Computed values

an added Li atom in a-Ni50Ta50 (geometry-optimized from the largest cavities, site average) was studied in r2SCAN (remark: a learned potential made the glass), where its Bader charge of Li at rest equals 0.80 e, its atoms-in-molecules (AIM) volume of Li at its stable site equals 2.6 Å3, its Li magnetic moment at the energy minimum equals 0 μB and its separation of the lithium atom from its closest neighbor in the relaxed state equals 2.20 Å.

Within r2SCAN, germanium-site aluminum paired with germanium-site phosphorus (Al(Ge)–P(Ge)) in alpha-quartz germanium dioxide in P3_121, #152 (charge 0, C1 symmetry, local vibrational mode: the 9th highest of 12, in a phonon gap) (remark: its lab check passed, but had no case like this) is found to have a harmonic frequency of 409 cm^-1.

Within HISS, N_O near the a-HfO2/a-In2O3 interface (depth in a-In2O3 = 0.6 Å, relative to interface 1) (remark: one site in one model; the glass itself may hold the carrier; includes a wider rearrangement of the stack; an unsure charge correction; the same calculation in HSE06 missed its lab check) is found to have a trap energy E_T − E_V for the +5/+2 transition, with respect to the a-In2O3 valence band of 2.72 eV.

Within r2SCAN, an O atom (bonded to 3 In and 1 Ga; 3.91 Å from the defect) at an O vacancy holding two H (charge 0; as two H on metals; the missing O was bonded to 2 In and 2 Ga; nearest metals Ga at 1.8 Å, In at 2.3 Å, Ga at 2.5 Å, In at 2.6 Å and Ga at 3.5 Å) in a-In-Ga-O (cation ratio In:Ga = 3:1) (remark: not checked against measurements; a learned potential made the glass; with the core hole its sign may differ) is found to have an O 1s binding energy shift without final-state effects, relative to the O average in the defect-free film of 0.42 eV and an initial-state contribution to the O 1s binding energy shift, referenced to the same atom with no defect present of 0.04 eV.

Indium-site iridium (Ir(In)) in rhombohedral indium gallium zinc oxide in R3m, #160 (ordered supercell, charge state 0, 1E+20 defects/cc, isotropic average) was studied in PBEsol (partly with r2SCAN force constants) + T-matrix and Boltzmann transport (remark: the same calculation in r2SCAN missed its lab check; the real, disordered material conducts heat much less well), where its κ_L (300 K, boundary MFP 20 nm) equals 5.24 W/m-K, its κ_L (300 K, boundary MFP 100 nm) equals 9.25 W/m-K and its κ_L (300 K, boundary MFP 1000 nm) equals 15.4 W/m-K.

Within ωB97M-V//ωB97X-D3(BJ), the gas-phase dissociative electron attachment e⁻ + VH(vinyl)3 → VH(vinyl)2 + C2H3⁻ (remark: not checked against measurements; unsure, as CCSD(T) disagrees) is found to have a thermochemical threshold at 0 K of 1.34 eV.

Within r2SCAN+rVV10, an α-PbO2-type (TiO2)_16 cell with Sc occupying 2 and W occupying 1 of the Ti positions (lowest-energy configuration found, zero stress, space group P1) (remark: not checked against measurements; the α-PbO2-type cell's phonons weren't tested) is found to have a smallest of the lattice parameters a, b and c of 4.575 Å, a middle value of the three lattice constants of 4.937 Å, a maximum lattice parameter of 5.533 Å, a formula-unit volume of 31.24 Å3 and a maximum displacement from an ideal lattice site of 0.22 Å.

A surface Si atom (bonded to 3 Co and 2 Si, and to Cl of the adsorbate; level with the adsorbate-free surface's top heavy atom; one of 2 alike) beside intact adsorbed MoCl5 on clean Si-Co-Si trilayer-terminated CoSi2(111) (coverage 0.91 × 10¹⁴ cm⁻²) was studied in r2SCAN+rVV10 (remark: at best metastable, as a reacted form is lower), where its smallest bonded Si–Co distance equals 2.20 Å, its max. Si-Co bond distance equals 2.33 Å, its Si-Si bond length (min) equals 2.55 Å, its maximum bond distance r_max(Si–Si) equals 2.57 Å and its interatomic distance of the Si-Cl bond (substrate to adsorbate) equals 2.46 Å.